Simulation summary

hexagonal Lu-Fe compound LuFe<sub>2</sub> (P6<sub>3</sub>/mmc)
functional: r2SCAN
calculated density: 10.06 g/cm³
decomposition energy (negative if stable): 20 meV atom⁻¹
cohesive energy per atom: 4.60 eV atom⁻¹
Fermi-level density of states: 0.97 per eV per atom

SrIr2Al5 (Immm)
functional: r2SCAN
calculated density: 6.63 g/cm³
decomposition energy (negative if stable): 31 meV atom⁻¹
cohesive energy per atom: 4.99 eV atom⁻¹
Fermi-level density of states: 0.41 per eV per atom

orthorhombic Ca-Pt-Zn compound Ca<sub>3</sub>PtZn<sub>2</sub> (Pnma)
functional: r2SCAN
calculated density: 4.79 g/cm³
decomposition energy (negative if stable): 30 meV atom⁻¹
cohesive energy per atom: 3.02 eV atom⁻¹
Fermi-level density of states: 0.64 per eV per atom

cubic praseodymium tin nitride Pr<sub>3</sub>SnN (Pm-3m)
functional: r2SCAN
calculated density: 7.14 g/cm³
decomposition energy (negative if stable): -23 meV atom⁻¹
Fermi-level density of states: 0.58 per eV per atom

triclinic scandium tungsten molybdenum oxide Sc<sub>7</sub>W<sub>12</sub>MoO<sub>48</sub> (P1)
functional: r2SCAN
calculated density: 4.51 g/cm³
decomposition energy (negative if stable): 11 meV atom⁻¹
cohesive energy per atom: 6.62 eV atom⁻¹

SrSn3 (R-3m)
functional: r2SCAN+rVV10
calculated density: 6.42 g/cm³
decomposition energy (negative if stable): 33 meV atom⁻¹
cohesive energy per atom: 3.52 eV atom⁻¹
Fermi-level density of states: 0.46 per eV per atom

tetragonal Zr-Pt compound ZrPt<sub>8</sub> (I4/mmm)
functional: r2SCAN+rVV10
calculated density: 19.61 g/cm³
decomposition energy (negative if stable): -36 meV atom⁻¹
cohesive energy per atom: 6.65 eV atom⁻¹
Fermi-level density of states: 0.91 per eV per atom

Ca3Ga3NbSi2O14 (P321)
functional: r2SCAN+rVV10
calculated density: 4.17 g/cm³
decomposition energy (negative if stable): 20 meV atom⁻¹
cohesive energy per atom: 6.05 eV atom⁻¹
lab value: density 4.15 g/cm³ (langasite type, single crystal, 298 K)

orthorhombic rhodium germanide Rh<sub>2</sub>Ge (Pnma)
functional: OFR2
calculated density: 11.21 g/cm³
Fermi-level density of states: 0.81 per eV per atom
lab value: density 11.2 g/cm³ (calculated from X-ray cell)

ZnBe2Te3 (Cc)
functional: optB86b-vdW
calculated density: 5.29 g/cm³
decomposition energy (negative if stable): 9 meV atom⁻¹

LaPd2Cu (Pnma)
functional: r2SCAN
calculated density: 9.22 g/cm³
decomposition energy (negative if stable): 21 meV atom⁻¹
cohesive energy per atom: 4.65 eV atom⁻¹
Fermi-level density of states: 0.33 per eV per atom

L12 Pt<sub>3</sub>Sc
functional: r2SCAN
calculated density: 16.63 g/cm³
decomposition energy (negative if stable): -134 meV atom⁻¹
cohesive energy per atom: 6.39 eV atom⁻¹
Fermi-level density of states: 0.73 per eV per atom

orthorhombic Ga<sub>3</sub>In<sub>2</sub>P<sub>3</sub>S<sub>3</sub> (Pmm2)
functional: r2SCAN
calculated density: 4.08 g/cm³
decomposition energy (negative if stable): 32 meV atom⁻¹
cohesive energy per atom: 3.54 eV atom⁻¹

AgZnGaS3 (Cm)
functional: r2SCAN
calculated density: 4.49 g/cm³
decomposition energy (negative if stable): 22 meV atom⁻¹
cohesive energy per atom: 3.39 eV atom⁻¹

orthorhombic Tb-In-Pb compound Tb<sub>2</sub>In<sub>3</sub>Pb<sub>3</sub> (Pmmm)
functional: r2SCAN+rVV10
calculated density: 10.22 g/cm³
decomposition energy (negative if stable): 12 meV atom⁻¹
Fermi-level density of states: 0.40 per eV per atom

hexagonal lanthanum nickel phosphide LaNiP (P6<sub>3</sub>/mmc)
functional: r2SCAN
calculated density: 6.60 g/cm³
decomposition energy (negative if stable): 11 meV atom⁻¹
cohesive energy per atom: 5.26 eV atom⁻¹
Fermi-level density of states: 0.50 per eV per atom